Computed values

hydroxylated (1̄11) surface of monoclinic HfO₂ with 2.3 terminal and 2.3 bridging OH groups per nm², Sn atom (in C4H12N2Sn; bonded to 2 N, and to 2 O of the surface) of the adsorbed product of the step O-H* + O-Sn(NMe2)3* → (O)2Sn(NMe2)2* + HNMe2 (earlier: Sn(NMe2)4 binds at O-H and loses NMe2 as HNMe2), coverage 0.76 per nm² by r2SCAN+rVV10 (remark: the product may have lower forms) => minimum Sn–N bond length 2.02 angstrom, longest Sn–N bond 2.17 angstrom, shortest Sn–O_surf bond distance 1.93 angstrom, longest Sn–O bond length to the surface 2.01 angstrom, height above the topmost non-hydrogen atom of the adsorbate-free surface 0.6 angstrom